Computed values

rhombohedral AlBN2 (#160)
functional: DFT (PBEsol)
total (electronic + ionic) dielectric constant: 10